Calculated properties

Calculations on a neutral In monovacancy (VIn) (10-fold site) in tetragonal PtIn5 (No. 140) (supercell of 24 atoms, under platinum-rich conditions) with HSE06 (remark: doubtful: it includes the strain energy of another functional's geometry) yield an energy of formation of 0.16 eV.
Calculations on a neutral Ag monovacancy (VAg) in tetragonal Rb2AgAuH6 (No. 139) (40-atom supercell, elemental reference states) with r²SCAN+D3(BJ) yield an energy of formation of 1.60 eV.
Calculations on a neutral Pt monovacancy (VPt) in tetragonal TaFePt2 (No. 123) (32-atom supercell, elemental reference states) with r2SCAN (remark: doubtful) yield an energy of formation of 2.75 eV.
Calculations on a neutral Mo vacancy in YMo6Se8 (R-3) (30-atom cell, from the pure elements) with HSE06 (remark: doubtful: it includes the strain energy of another functional's geometry) yield an energy of formation of 2.52 eV.
Calculations on a neutral N interstitial in MoIr6Rh (P-6m2) (24-atom cell, from the pure elements) with PBEsol yield an energy of formation of 2.43 eV.
With r²SCAN+D3(BJ)-ATM, we obtain for a neutral Se monovacancy (VSe) (next to 3 Ag and 1 Sn) in monoclinic Ag2SnSe3 (No. 8) (36-atom supercell, elemental reference states) an energy of formation of 1.17 eV.
Calculations on a neutral potassium-on-rubidium antisite defect in Rb2KAg3Sb2 (R-3m) (32-atom supercell, referenced to the pure elements) with r2SCAN yield an energy of formation of -0.07 eV.
Calculations on a neutral W-on-Mo antisite in WTiMo2S8 (Imm2) (24-atom cell, from the pure elements) with r²SCAN+rVV10 (remark: doubtful: it includes the strain energy of another functional's geometry) yield an energy of formation of 0.20 eV.
Calculations on a neutral H interstitial in CoNiSi4 (Pmmn) (24-atom cell, from the pure elements) with AM05 (remark: doubtful: it includes the strain energy of another functional's geometry) yield an energy of formation of 0.81 eV.
Calculations on a neutral C interstitial (C_i) in hexagonal Y6AlSb2 (No. 189) (27-atom supercell, elemental reference states) with LDA (remark: doubtful: it includes the strain energy of another functional's geometry) yield an energy of formation of -0.83 eV.
Calculations on a neutral Ga monovacancy (VGa) in orthorhombic GaAl5N6 (No. 38) (48-atom supercell, elemental reference states) with r²SCAN+D3(BJ) (remark: doubtful: it includes the strain energy of another functional's geometry) yield an energy of formation of 6.33 eV.
With r2SCAN, we obtain for a neutral H interstitial (H_i) in rhombohedral Sc4Pd2AgIn (No. 166) (32-atom supercell, elemental reference states) an energy of formation of -0.20 eV.
Calculations on a neutral O interstitial (O_i) in cubic Ca4Cu (No. 221) (supercell of 40 atoms, under copper-rich conditions) with HSE06 (remark: doubtful: it includes the strain energy of another functional's geometry) yield an energy of formation of -5.18 eV.
Calculations on a neutral Ar interstitial in RbCl2 (I4/mmm) (30-atom cell, Rb-rich) with PBEsol yield an energy of formation of 0.15 eV.
With PBEsol, we obtain for a neutral As monovacancy (VAs) in WZ AlAs (supercell of 48 atoms, under arsenic-rich conditions) an energy of formation of 4.00 eV.
Calculations on a neutral Mo vacancy (site 2 of 5) in W3Mo5N4 (Pmm2) (24-atom cell, from the pure elements) with MACE-MPA-0 (machine-learned potential) yield an energy of formation of 1.10 eV.